DFT results

[r²SCAN] cubic Y2AgIn [Fm-3m, #225]: 4d-projected electron count per Y site in the occupied bands = 2.0, centroid of the occupied Y 4d PDOS (EF = 0) = -2.02 eV, 4d-projected electron count per Ag site in the occupied bands = 9.8, centroid of the occupied Ag 4d PDOS (EF = 0) = -5.10 eV, 5s-projected electron count per In site in the occupied bands = 1.2, centroid of the occupied In 5s PDOS (EF = 0) = -5.90 eV
[r²SCAN+rVV10] orthorhombic Cs4RbAt5 [Immm, #71]: 5p-projected electron count per Cs site in the occupied bands = 6.0, occupied Cs 5p band center relative to the valence band maximum = -7.21 eV, 4p-projected electron count per Rb site in the occupied bands = 6.0, occupied Rb 4p band center relative to the valence band maximum = -9.86 eV, 6p-projected electron count per At site in the occupied bands = 5.7, occupied At 6p band center relative to the valence band maximum = -0.40 eV
[r²SCAN+rVV10] orthorhombic C5HF4N [Pnma, #62]: 2p-projected electron count per C site in the occupied bands = 2.3, occupied C 2p band center relative to the valence band maximum = -5.78 eV, 1s-projected electron count per H site in the occupied bands = 0.7, occupied H 1s band center relative to the valence band maximum = -6.29 eV, 2p-projected electron count per N site in the occupied bands = 3.6, occupied N 2p band center relative to the valence band maximum = -3.84 eV
[r²SCAN] hexagonal Y3Rh9Sn3B2 [P-62m, #189]: 4d-projected electron count per Y site in the occupied bands = 2.0, centroid of the occupied Y 4d PDOS (EF = 0) = -2.87 eV, 4d-projected electron count per Rh site in the occupied bands = 8.4, centroid of the occupied Rh 4d PDOS (EF = 0) = -2.65 eV, 5s-projected electron count per Sn site in the occupied bands = 1.2, centroid of the occupied Sn 5s PDOS (EF = 0) = -8.53 eV
[r²SCAN+rVV10] AuGaTe3 [P-1]: 5d-projected electron count per Au site in the occupied bands = 9.5, centroid of the occupied Au 5d PDOS (EF = 0) = -4.75 eV, 4s-projected electron count per Ga site in the occupied bands = 1.2, centroid of the occupied Ga 4s PDOS (EF = 0) = -7.14 eV, 4p-projected electron count per Ga site in the occupied bands = 1.9, 5s-projected electron count per Te site in the occupied bands = 1.8
[r²SCAN+rVV10] monoclinic C12H16FNO5 [P2_1, #4]: 2p-projected electron count per C site in the occupied bands = 2.6, occupied C 2p band center relative to the valence band maximum = -5.71 eV, 1s-projected electron count per H site in the occupied bands = 0.6, occupied H 1s band center relative to the valence band maximum = -6.37 eV, 2p-projected electron count per O site in the occupied bands = 4.7, occupied O 2p band center relative to the valence band maximum = -4.65 eV
[r²SCAN+rVV10] monoclinic CsAuAsS3 [C2/m, #12]: 4p-projected electron count per As site in the occupied bands = 2.9, 3p-projected electron count per S site in the occupied bands = 4.6, occupied S 3p band center relative to the valence band maximum = -2.18 eV
[r²SCAN] tetragonal ScTaFe2 [P4/mmm, #123]: 3d-projected electron count per Sc site in the occupied bands = 2.0, centroid of the occupied Sc 3d PDOS (EF = 0) = -2.12 eV, 5d-projected electron count per Ta site in the occupied bands = 4.0, centroid of the occupied Ta 5d PDOS (EF = 0) = -2.63 eV, 3d-projected electron count per Fe site in the occupied bands = 7.0, centroid of the occupied Fe 3d PDOS (EF = 0) = -1.70 eV
[r²SCAN] hexagonal Sr2PdAuP2 [P-6m2, #187]: 4d-projected electron count per Pd site in the occupied bands = 9.4, centroid of the occupied Pd 4d PDOS (EF = 0) = -2.98 eV, 5d-projected electron count per Au site in the occupied bands = 9.7, centroid of the occupied Au 5d PDOS (EF = 0) = -5.13 eV, 3p-projected electron count per P site in the occupied bands = 4.4, centroid of the occupied P 3p PDOS (EF = 0) = -2.77 eV
[r²SCAN] orthorhombic Ag2GeO4 [Fddd, #70]: 4d-projected electron count per Ag site in the occupied bands = 9.4, occupied Ag 4d band center relative to the valence band maximum = -3.15 eV, 4s-projected electron count per Ge site in the occupied bands = 0.5, occupied Ge 4s band center relative to the valence band maximum = -7.72 eV, 4p-projected electron count per Ge site in the occupied bands = 1.0, occupied Ge 4p band center relative to the valence band maximum = -4.74 eV
[r²SCAN+rVV10] CsInP [C2/m]: 5p-projected electron count per Cs site in the occupied bands = 5.9, occupied Cs 5p band center relative to the valence band maximum = -9.77 eV, 5s-projected electron count per In site in the occupied bands = 1.1, occupied In 5s band center relative to the valence band maximum = -5.60 eV, 5p-projected electron count per In site in the occupied bands = 1.9, 3p-projected electron count per P site in the occupied bands = 4.1
[r²SCAN] rhombohedral InAsO3 [R3m, #160]: 5s-projected electron count per In site in the occupied bands = 0.6, occupied In 5s band center relative to the valence band maximum = -4.80 eV, 5p-projected electron count per In site in the occupied bands = 0.8, occupied In 5p band center relative to the valence band maximum = -3.15 eV, 4s-projected electron count per As site in the occupied bands = 1.3, occupied As 4s band center relative to the valence band maximum = -6.49 eV
[r²SCAN] Pb5(AsO4)3Cl [P63/m]: 6s-projected electron count per Pb site in the occupied bands = 1.9, occupied Pb 6s band center relative to the valence band maximum = -5.17 eV, 6p-projected electron count per Pb site in the occupied bands = 0.9, occupied Pb 6p band center relative to the valence band maximum = -3.13 eV, 4s-projected electron count per As site in the occupied bands = 0.5, occupied As 4s band center relative to the valence band maximum = -8.50 eV
[r²SCAN] VPt9Ga2 [P4/mmm]: 4p-projected electron count per Ga site in the occupied bands = 2.1, centroid of the occupied Ga 4p PDOS (EF = 0) = -5.04 eV
[r²SCAN] trigonal Rb3InV2O8 [P-3m1, #164]: 4p-projected electron count per Rb site in the occupied bands = 6.0, occupied Rb 4p band center relative to the valence band maximum = -8.60 eV, 5s-projected electron count per In site in the occupied bands = 0.5, occupied In 5s band center relative to the valence band maximum = -5.13 eV, 5p-projected electron count per In site in the occupied bands = 0.7, occupied In 5p band center relative to the valence band maximum = -3.45 eV
[r²SCAN] Na4In3GaO8 [R-3m]: 4p-projected electron count per Ga site in the occupied bands = 0.8, occupied Ga 4p band center relative to the valence band maximum = -2.76 eV, 2p-projected electron count per O site in the occupied bands = 5.1, occupied O 2p band center relative to the valence band maximum = -1.59 eV
[r²SCAN] rhombohedral Au6Sn12Ge [R-3, #148]: 5d-projected electron count per Au site in the occupied bands = 9.6, centroid of the occupied Au 5d PDOS (EF = 0) = -5.34 eV, 5s-projected electron count per Sn site in the occupied bands = 1.7, centroid of the occupied Sn 5s PDOS (EF = 0) = -6.98 eV, 5p-projected electron count per Sn site in the occupied bands = 2.5, centroid of the occupied Sn 5p PDOS (EF = 0) = -3.37 eV
[r²SCAN] orthorhombic GdAuZn2 [Cmcm, #63]: 3d-projected electron count per Zn site in the occupied bands = 10, centroid of the occupied Zn 3d PDOS (EF = 0) = -7.39 eV
[r²SCAN] Sc2Mg2IrIn6 [P4/mmm]: 5p-projected electron count per In site in the occupied bands = 2.4, centroid of the occupied In 5p PDOS (EF = 0) = -3.07 eV
[r²SCAN] monoclinic PaZrN3 [C2/m, #12]: 2p-projected electron count per N site in the occupied bands = 3.9, occupied N 2p band center relative to the valence band maximum = -2.45 eV
[r²SCAN+rVV10] monoclinic Zn(NO3)2·2H2O [P2_1/c, #14]: 3d-projected electron count per Zn site in the occupied bands = 10, occupied Zn 3d band center relative to the valence band maximum = -4.04 eV, 2p-projected electron count per N site in the occupied bands = 1.8, occupied N 2p band center relative to the valence band maximum = -7.88 eV, 1s-projected electron count per H site in the occupied bands = 0.4, occupied H 1s band center relative to the valence band maximum = -7.13 eV
[r²SCAN] orthorhombic CoPt2Zn8 [Immm, #71]: 3d-projected electron count per Co site in the occupied bands = 8.1, centroid of the occupied Co 3d PDOS (EF = 0) = -2.11 eV, 5d-projected electron count per Pt site in the occupied bands = 9.4, centroid of the occupied Pt 5d PDOS (EF = 0) = -3.65 eV, 3d-projected electron count per Zn site in the occupied bands = 10, centroid of the occupied Zn 3d PDOS (EF = 0) = -7.61 eV
[r²SCAN] rhombohedral Ag3WO3F3 [R3, #146]: 4d-projected electron count per Ag site in the occupied bands = 9.9, occupied Ag 4d band center relative to the valence band maximum = -1.36 eV, 5d-projected electron count per W site in the occupied bands = 3.1, occupied W 5d band center relative to the valence band maximum = -5.17 eV, 2p-projected electron count per O site in the occupied bands = 4.8, occupied O 2p band center relative to the valence band maximum = -3.45 eV
[r²SCAN] monoclinic MgAs2Se4 [C2/m, #12]: 4s-projected electron count per As site in the occupied bands = 2.0, occupied As 4s band center relative to the valence band maximum = -10.06 eV, 4p-projected electron count per As site in the occupied bands = 2.7, 4p-projected electron count per Se site in the occupied bands = 4.6, occupied Se 4p band center relative to the valence band maximum = -2.60 eV
[r²SCAN] monoclinic LaNi8Si3 [C2/c, #15]: 3p-projected electron count per Si site in the occupied bands = 3.1, centroid of the occupied Si 3p PDOS (EF = 0) = -4.52 eV
[r²SCAN] tetragonal Sr2Zn4SnSi3 [P-4m2, #115]: 3d-projected electron count per Zn site in the occupied bands = 10, centroid of the occupied Zn 3d PDOS (EF = 0) = -7.94 eV, 5s-projected electron count per Sn site in the occupied bands = 1.6, centroid of the occupied Sn 5s PDOS (EF = 0) = -7.71 eV, 5p-projected electron count per Sn site in the occupied bands = 3.4, centroid of the occupied Sn 5p PDOS (EF = 0) = -3.52 eV
[r²SCAN] CaSF [Cmce]: 3p-projected electron count per S site in the occupied bands = 4.7, occupied S 3p band center relative to the valence band maximum = -3.61 eV, 2p-projected electron count per F site in the occupied bands = 5.8, occupied F 2p band center relative to the valence band maximum = -6.55 eV
[r²SCAN] Eu5(BO3)3Cl [C2221]: 5d-projected electron count per Eu site in the occupied bands = 0.8, occupied Eu 5d band center relative to the valence band maximum = -6.55 eV, 4f-projected electron count per Eu site in the occupied bands = 6.9, occupied Eu 4f band center relative to the valence band maximum = -0.17 eV, 2p-projected electron count per B site in the occupied bands = 1.0, occupied B 2p band center relative to the valence band maximum = -8.09 eV
[r²SCAN] La5Si2C2 [Pbam]: 2p-projected electron count per C site in the occupied bands = 3.0, centroid of the occupied C 2p PDOS (EF = 0) = -3.89 eV
[r²SCAN+rVV10] C6H6Br2O3 [C2/c]: 4p-projected electron count per Br site in the occupied bands = 5.0, occupied Br 4p band center relative to the valence band maximum = -2.88 eV
[r²SCAN] HfCrCo4 [F-43m]: 5d-projected electron count per Hf site in the occupied bands = 3.3, centroid of the occupied Hf 5d PDOS (EF = 0) = -2.67 eV, 3d-projected electron count per Cr site in the occupied bands = 5.1, centroid of the occupied Cr 3d PDOS (EF = 0) = -1.60 eV, 3d-projected electron count per Co site in the occupied bands = 7.7, centroid of the occupied Co 3d PDOS (EF = 0) = -2.74 eV
[r²SCAN+U] orthorhombic CuZrTiO5 [P2_12_12_1, #19]: 2p-projected electron count per O site in the occupied bands = 5.0, occupied O 2p band center relative to the valence band maximum = -2.97 eV